First-principles data

Crystal, Space group, Method, Remark, Energy of mixing from RbKPb2Sb2 and RbNaPb2Sb2 in the P3m1 structure [meV/atom]
Rb2KNaPb4Sb4, "Cm, monoclinic", HSEsol+SOC, doubtful: it includes the strain energy of another functional's geometry, 4.696